First-principles data

| crystal | case | method | remark | result |
|---|---|---|---|---|
| vitreous Hf2Si2O5N2 | reaction Si-N + H2 → Si-H + H-N of one molecule with one Si-N bond, at one 1.78 Å bond picked for a low product, with the attacked Si bonded to 3 O and 1 N, and the leaving N to 3 Si at angles of 116° and 120° to the bond, in the product | r²SCAN+rVV10 | a learned potential made the glass | leaving-group distance d(Si–N_lg) at the attacked Si 3.24 angstrom; distance between the attacked Si and the attacking H of the molecule 1.45 angstrom; distance of the transferred hydrogen from the incoming molecule's attacking hydrogen 2.19 angstrom; d(N_leaving–H_transferred) 1.02 angstrom |
| amorphous Si2N2O | reaction Si-N + HCl → Si-Cl + H-N of one molecule with one Si-N bond, at one 1.7 Å bond picked as typical, with the attacked Si bonded to 4 N, and the leaving N to 3 Si at angles of 111° and 116° to the bond, in the product | r²SCAN+rVV10 | a learned potential made the glass; the molecule splits at another bond first; the attacked bond doesn't fully break | leaving-group distance d(Si–N_lg) at the attacked Si 1.87 angstrom; distance from the molecule-derived Cl to the attacked Si site 2.13 angstrom; distance between the attacking molecule's chlorine and the transferring hydrogen 3.62 angstrom; d(N_leaving–H_transferred) 1.03 angstrom |